First-principles data

When a regular N atom (as a self-trapping site) near the interface of SiO2 on Si3N4 (within a-Si3N4, 6.2 Å beyond interface 2, first shell of 3 Si) is calculated with r²SCAN (remark: one site in one model; shallow levels aren't counted), the stable charge across the gap of amorphous Si3N4 is 0.00 e.